Simulation summary

Within PBEsol, tetragonal SrPbZr2O6 [I-42m] (+1.5% (001) biaxial strain) (remark: doubtful) is found to have a me* of 0.49 m0.

monoclinic SnSi2O6 [C2] was studied in PBE, where its me* equals 0.60 m0.